DFT results

a-InGaZnO4 model prepared by cooling at 270 K/ps, O atom (bonded to 1 In and 3 Ga at 1.86 to 2.62 Å), defect-free, melt-quenched sample 4 | r2SCAN with semicore states (remark: such values missed their lab check; a learned potential made the glass; the sign means little, as η is near 1) | C_Q (e²qQ/h) of ¹⁷O -3.46 MHz